crystal & space group & system & method & remark & result \\
\hline
Mo(110), with half a layer of O in threefold hollows (2×1) & - & reaction MoO2Cl2 → MoO2Cl* + Cl* (dissociative adsorption), 1.12 nm² cell & RPBE//r2SCAN+rVV10 & r2SCAN+rVV10 missed its lab check on barriers; a lower path may exist; a structure isn't fully relaxed; its electronic state is in doubt; other bonds change too; the path was followed in a higher electronic state & forward barrier from the beginning of the reaction path 0.57 eV \\
α-Al2O3 & R-3c & Ge-for-Al substitution neighboring a Mg-for-Al substitution (Ge_Al–Mg_Al), charge -1, spin 1/2, about C3 symmetry, nucleus: Al with 6 O at 1.85 to 2.00 Å, 3.53 Å from the atom with the most spin, mean of 3 alike & DD-PBE0 on HSE06 geometries & this charge is never the stable one & e²qQ/h of ²⁷Al -3.75 MHz; Voronoi atomic spin population ρ 0.002 electrons \\